According to ωB97M-V/SMD//B3LYP-D4 with no outer waters, the aqueous conversion of [Sr(C2O4)(OH)(H2O)5]⁻ (distorted dodecahedral, singlet, ligand bound by 2 carboxyl O) to [Sr(C2O4)(OH)(H2O)6]⁻ (square antiprismatic, singlet, ligand bound by 1 carboxyl O) (balanced by liquid water; ligand, in any protonation state: oxalate) (remark: not checked against measurements) has a ΔG° at 25 °C of 15.4 kJ mol⁻¹.

At the LC-ωPBE-D3(BJ)/SMD//B3LYP-D4 with no outer waters level, the aqueous conversion of [Zr(C9H6NO)(OH)(H2O)4]²⁺ (distorted pentagonal bipyramidal, singlet, ligand bound by 1 phenolic O and 1 ring N) to [Zr(C9H7NO)(OH)2(H2O)3]²⁺ (octahedral, singlet, ligand bound by 1 phenolic O, protonated at ring N) (balanced by liquid water; ligand, in any protonation state: 8-hydroxyquinolinate) (remark: not checked against measurements) shows a ΔG° at 25 °C of -2.8 kJ mol⁻¹.